1. Cs2PbCl2At2 (space group I4/mmm), (100) surface, 8.5 Å film: HSEsol calculated E$_{gap}$ 2.94 eV
2. AgZnIn (space group No. 156): DFT (LDA) calculated E$_{gap}$ 0.00 eV